Computed values

| Compound | Symmetry | Case | Theory | Result | lab value |
|---|---|---|---|---|---|
| AsO3Th2 | I4/mmm | - | r²SCAN | heat of formation -3.41 eV per atom | - |
| NaPbSb | P63mc | temperature: 300 | PET-OMAD, anharmonic (SCPH), static frequency at 300 K (on a structure that the potential relaxed and DFT didn't) | static ω(Γ) of the lowest optical branch at T = 300 K (SCPH, MLIP) 25 cm^-1 | - |
| As2P2S4 | P21/c | - | r2SCAN with independent particles and HSE06's gap | absorption coefficient at 589 nm 0.00 per μm | - |
| LuZnGa3 | I-4m2 | - | r²SCAN | mean atomic volume 17.9 Å3/atom | - |
| AsHgS3W2 | P-6m2 | - | r²SCAN | mean atomic volume 28.4 Å3/atom | - |
| AuNa2P | Cmcm | temperature: 300 | Boltzmann equation in PET-MAD (on a structure that the potential relaxed and DFT didn't) | phonon MFP at 50% of cumulative κL at 300 K from the Boltzmann transport equation with an MLIP 6.7 nm | - |
| bismuth fluoride | P63/mmc | - | r2SCAN+rVV10 | density ρ 8.67 g/cm3; energy relative to competing phases 34 meV/atom; cohesive energy 3.94 eV per atom | BiF3 (phase not stated): density = 7.9 g/cm³, cohesive energy = 3.47 eV per atom (heats of formation) |
| HfLi2MgO4 | Imm2 | - | r²SCAN | magnetic moment per atom 0.00 μ_B/atom | - |
| KSrBi | P63/mmc | - | r²SCAN | magnetic moment per atom 0.00 μ_B/atom | - |
| Al2O7Rb2Sb2 | P-3m1 | - | r²SCAN | density ρ 4.10 g/cm3; energy relative to competing phases -51 meV/atom; cohesive energy 4.92 eV per atom | - |
| TiP-type AsHf | - | - | r²SCAN | r2SCAN plasma frequency 3.08 eV; r2SCAN square-wire resistivity ρ (w = 8 nm, T = 300 K) 55.0 uOhm cm; Ziman resistivity ρe-ph at T = 77 K (r²SCAN) 6.49 uOhm cm; temperature coefficient of the phonon-limited resistivity at 300 K in r2SCAN 0.35 % per K; Drude relaxation time at 300 K (r2SCAN) 14.2 fs; resistivity anisotropy ρ_max/ρ_min (r2SCAN) 1.66 | - |
| platinum(IV) oxide | P-3m1 | - | HSE | mean atomic volume 14.1 Å3/atom | - |
| Ag2AlLi | Fm-3m | - | r2SCAN with the coupling to phonons | r2SCAN Sommerfeld coefficient 3.18 mJ/(mol K²) | - |
| TlI3 | R-3m | - | r2SCAN+rVV10 | minimum optical vibrational frequency 38 cm^-1; maximum phonon frequency ω_max at Γ (with NAC) 161 cm^-1; Tl vibrational wavenumber (in phase with its own images) 49 cm^-1 | - |
| Br6HfRb2 | P-3m1 | - | r2SCAN+rVV10 | density ρ 4.70 g/cm3; energy relative to competing phases 17 meV/atom; cohesive energy 3.76 eV per atom | - |
| Al2CF2 | P3m1 | - | r2SCAN+D4 | mean atomic volume 10.6 Å3/atom | - |
| InO3Sm | P63cm | - | r²SCAN | shear modulus 61 GPa; Young's modulus E 163 GPa | - |
| Ag2GeSe4Sr | I222 | - | r2SCAN+rVV10 | density ρ 5.72 g/cm3; energy relative to competing phases -7 meV/atom; cohesive energy 3.68 eV per atom | - |
| B2IrMo2 | Immm | - | anisotropic Eliashberg theory in r2SCAN | anisotropic Eliashberg Tc (r2SCAN) 3.0 K | - |
| ZnF2 | C2/m | - | HSE | computed direct band gap 6.31 eV | ZnF2 (P42/mnm): band gap = 7.0 eV |
| Cl5GaNbO | P-1 | - | r2SCAN+D4 | magnetic moment per atom 0.00 μ_B/atom | - |
| bismuth oxysulfide | Cmce | - | HSE | computed direct band gap 1.92 eV | - |
| Pd2AgH2 | P-3m1 | - | GGA-PBEsol | electron-phonon-coupling-weighted log-average phonon energy 14.7 meV; intrinsic London penetration depth 37 nm; intrinsic coherence length ξ0 2452 nm; λ⟨ω²⟩ 1317 meV² | - |
| ZrCoAl | Cmcm | - | GGA-PBE | mean atomic volume 15.4 Å3/atom | - |